DFT results

r2SCAN+rVV10 gives GaLaSrS4 (P21/m) an electrons per atom (filled shells, La 5d) of 1.7, an electrons per atom (filled shells, La 4f) of 0.2, a band centre from the valence band top (filled shells, La 4f) of -1.64 eV, an electrons per atom (filled shells, Ga 4s) of 0.9, a band centre from the valence band top (filled shells, Ga 4s) of -8.15 eV and an electrons per atom (filled shells, Ga 4p) of 1.8. r2SCAN predicts that CuKF6 (C2/m) has a nearest neighbours (Cu–F) of 1.76 Å and a nearest neighbours (K–F) of 2.85 Å. r2SCAN+rVV10 predicts that C31H34Co3O6P3 (P1) has a nearest neighbours (H–C) of 1.08 Å, a nearest neighbours (C–O) of 1.15 Å, a nearest neighbours (C–C) of 1.39 Å, a nearest neighbours (Co–C) of 1.74 Å and a nearest neighbours (C–P) of 1.82 Å. r2SCAN predicts that Hg4InBr (P-1) has a resistivity times mean free path along worst axis of 190 ×10⁻¹⁶ Ω m². r2SCAN shifted to the HSE06 gap predicts that Cu2BaRb2H6 (C2/m) has a refractive index at long wavelengths of 1.90, an electronic permittivity of 3.61, a refractive index at 589 nm of 2.03, a birefringence at long wavelengths of 0.047, a birefringence at 589 nm of 0.079 and an onset of direct absorption at 1 per μm of 2.59 eV. r2SCAN+rVV10 gives BaLaSb2Se6 (P21/c) a bulk modulus of 37 GPa. r2SCAN predicts that MgH2 (Pnma) has an energy above hull of 95 meV/atom, a cohesive energy of 2.30 eV/atom and a density of 1.79 g/cm³. When MgH2 (P42/mnm) is measured, the cohesive energy is 658.3 kJ/mol, or 2.274 eV per atom (298.15 K, atomisation enthalpy at 298 K) and the density is 1.4 g/cm³. r2SCAN+U shifted to the HSE06 gap predicts that Mn(SO2)2(AsF6)2 (Fdd2) has a refractive index at long wavelengths of 1.50, an electronic permittivity of 2.25, a refractive index at 589 nm of 1.51, a birefringence at long wavelengths of 0.056, a birefringence at 589 nm of 0.062 and a Abbe number of 47. r2SCAN predicts that ZrPa2Sr3N6 (C2/m) has an interband ε2 (0.5 eV) of 11, an interband ε2 (0.75 eV) of 6.3, an interband ε2 (1 eV) of 8.3, an interband ε2 (1.25 eV) of 4.8, an interband ε2 (1.5 eV) of 3.3 and an interband ε2 (2 eV) of 2.6. r2SCAN+U predicts that Ra2CrPaO6 (Fm-3m) has a mean Bader basin volume (Ra) of 24.6 Å³, a mean Bader basin volume (Cr) of 8.1 Å³, a mean Bader basin volume (Pa) of 15.0 Å³ and a mean Bader basin volume (O) of 13.2 Å³. r2SCAN gives D022 Al3Ti an interband ε2 (0.5 eV) of 20, an interband ε2 (0.75 eV) of 22, an interband ε2 (1 eV) of 13, an interband ε2 (1.25 eV) of 13, an interband ε2 (1.5 eV) of 19 and an interband ε2 (2 eV) of 22. r2SCAN gives LaCuS2O8 (P-3m1) a hydrostatic bulk modulus of 72.5 GPa. r2SCAN gives ZnPdLa3 (C2/m) a plasma frequency of 2.25 eV, a rms Fermi velocity of 2.46 ×10⁵ m/s, a resistivity times mean free path of 25.7 ×10⁻¹⁶ Ω m², a lowest plasma frequency of 1.79 eV, a highest plasma frequency of 2.71 eV and a resistivity times mean free path along best axis of 19.7 ×10⁻¹⁶ Ω m². r2SCAN gives Ni12MnGe3 (P4/mmm) a mean Bader basin volume (Mn) of 10.0 Å³, a mean Bader basin volume (Ni) of 10.9 Å³ and a mean Bader basin volume (Ge) of 12.4 Å³. r2SCAN predicts that Y3Rh2Ga3 (Cmcm) has a permittivity at 633 nm (ε1) of -2.7 and a permittivity at 633 nm (ε2) of 17. r2SCAN+U predicts that V3Fr2O8 (P4bm) has an other spins edge below the valence band top of 1.93 eV and an other spins edge above the conduction band bottom of 0.05 eV. r2SCAN gives MnGdSi (P4/nmm) an absorption of a small sphere in water (400 to 700 nm) of 14 μm²/μm³ and an absorption of a small sphere in water (700 to 1350 nm) of 4.7 μm²/μm³. r2SCAN gives AlNi12Ge3 (P4/mmm) an electrons per atom (filled shells, Ni 3d) of 8.9, a band centre from the Fermi level (filled shells, Ni 3d) of -2.03 eV, an electrons per atom (filled shells, Al 3p) of 2.4, a band centre from the Fermi level (filled shells, Al 3p) of -4.36 eV, an electrons per atom (filled shells, Ge 4s) of 1.5 and a band centre from the Fermi level (filled shells, Ge 4s) of -9.77 eV. r2SCAN gives NiMgB4 (Cmmm) a quadrupole coupling size (Ni) of 18.8 MHz and a highest NQR line (Ni) of 9.58 MHz. r2SCAN predicts that GaPd2Y2 (Immm) has an electrons per atom (filled shells, Y 4d) of 1.9, a band centre from the Fermi level (filled shells, Y 4d) of -2.37 eV, an electrons per atom (filled shells, Pd 4d) of 9.2, a band centre from the Fermi level (filled shells, Pd 4d) of -3.63 eV, an electrons per atom (filled shells, Ga 4s) of 1.2 and a band centre from the Fermi level (filled shells, Ga 4s) of -6.68 eV. r2SCAN gives In4AuRhSr2 (Amm2) an interband ε2 (0.5 eV) of 62, an interband ε2 (0.75 eV) of 36, an interband ε2 (1 eV) of 27, an interband ε2 (1.25 eV) of 26, an interband ε2 (1.5 eV) of 17 and an interband ε2 (2 eV) of 16. r2SCAN predicts that Sn3AlCu4La2 (P-4m2) has a quadrupole coupling size (Al) of 8.98 MHz and a highest NQR line (Al) of 2.69 MHz. r2SCAN predicts that Sc2Mn3Si4 (P21/c) has a formation energy of -0.58 eV per atom. r2SCAN predicts that AgPd2Sr2 (C2/c) has a states at the Fermi level per eV per atom of its element (Sr 4d) of 0.30, a states at the Fermi level per eV per atom of its element (Pd 4d) of 0.091 and a states at the Fermi level per eV per atom of its element (Ag 4d) of 0.032. r2SCAN+rVV10 predicts that ThTl2Te3 (C2/m) has a field gradient Vzz (Th) of -2.52 ×10²¹ V/m², a field gradient's asymmetry (Th) of 0.28, a quadrupole coupling size (Th) of 190 MHz and a highest NQR line (Th) of 56.0 MHz. HSE06 gives CaAgLiBr4 (Imma) a calculated band gap of 4.30 eV. r2SCAN+rVV10 gives PuCa2RbCl8 (P2/m) a distance to the next valence band of its spin of 0.20 eV and a distance to the valence top of the other spin of 1.92 eV. HSE06 predicts that LaTeI (Pmmn) has a calculated least direct gap of 2.58 eV, a calculated band gap with spin-orbit coupling of 2.31 eV and a calculated least direct gap with spin-orbit coupling of 2.31 eV. r2SCAN gives InAu6Y2 (P-3m1) a width of hyperbolic range of 0.00 eV and a mean interband ε2 from 800 to 2500 nm of 53. r2SCAN predicts that Z-phase NbCrN has a permittivity at 633 nm (ε1) of 12 and a permittivity at 633 nm (ε2) of 19. r2SCAN+rVV10 predicts that Nb4MoSe9S (R3m) (remark: metallic, and in good metals electrons carry most of the heat) has a bulk over shear modulus of 1.70, a longitudinal sound speed of 3.69 km/s, a transverse sound speed of 2.12 km/s, a mean sound speed of 2.35 km/s, a Debye temperature of 251 K and a minimum lattice thermal conductivity of 0.57 W/(m K). r2SCAN gives Mg2CuF6 (Cmce) a calculated band gap of 2.14 eV.